DFT-r2SCAN run on hexagonal Ac₃Pt₄Si (P6̄, hexagonal) finished: net magnetic moment = 0.0 μB/atom
DFT-r2SCAN run on monoclinic Na₃OsO₄(OH)₂ (P2₁/m, monoclinic) finished: largest atomic moment = 0.36 μB, magnetisation = 0.00 T, lead of parallel spins over the best other order = -3 meV per magnetic atom
DFT-r2SCAN run on orthorhombic thallium metavanadate (TlVO₃) (Pbcm, orthorhombic) finished: formation energy = -2.1 eV/atom
DD-r²SCANH with spin-orbit coupling run on CuZnGaS3 (C2221) finished: calculated band gap = 2.6 eV